{"compound": "Au_W substitutional defect in amorphous W50Si20N30", "system": "averaged over the different sites", "method": "r2SCAN", "remark": "not checked against measurements; a learned potential made the glass", "formation energy of the substitutional atom, bulk Au and W references [eV]": 1.79}